{"compound": "AgBi2S5Y", "space_group": "Cmc21, no. 36", "method": "r2SCAN+rVV10 and r2SCAN", "remark": "signs depend on the cell's orientation", "piezoelectric matrix element e15 (stress-charge form) [C/m²]": 2.16, "piezoelectric matrix element e24 (stress-charge form) [C/m²]": -0.51, "piezoelectric matrix element e31 (stress-charge form) [C/m²]": -0.11, "piezoelectric matrix element e32 (stress-charge form) [C/m²]": 0.31, "piezoelectric matrix element e33 (stress-charge form) [C/m²]": 0.51}
{"compound": "Al3CuP2Se2", "space_group": "P-4m2, no. 115", "method": "r2SCAN meta-GGA", "remark": "signs depend on the cell's orientation", "piezoelectric matrix element e15 (stress-charge form) [C/m²]": 0.01, "piezoelectric matrix element e31 (stress-charge form) [C/m²]": 0.04}